crystal & space group & method & remark & E_mix (ref. In2Ge2O7 and Ga2Ge2O7, both Fd-3m) [meV per atom] \\
\hline
In3GaGe4O14 & R-3m & PBEsol & doubtful: the cell and its end members may not have kept one structure & -4.920 \\